DFT results

harmonic transition-state theory on r2SCAN+rVV10//rev-vdW-DF2 run on fluorine-assisted activation HI* + F* → HF* + I* on Ru(0001) precovered with 11.8 F per nm², simulation cell of 1.02 nm² in the surface plane (remark: the same calculation in rev-vdW-DF2 missed its lab check on clean surfaces' barriers; the barrier may be far too high, as the top wasn't joined to the reactant; a lower path, on which other bonds change too, may exist; no saddle, as the path falls straight to the products) finished: log10 of the forward rate coefficient in s⁻¹ per surface site at 200 °C, for unit coverages of the reactants = 9.9, log10 of the forward rate coefficient in s⁻¹ per surface site at 300 °C, for unit coverages of the reactants = 10.3, log10 of the forward rate coefficient in s⁻¹ per surface site at 400 °C, for unit coverages of the reactants = 10.6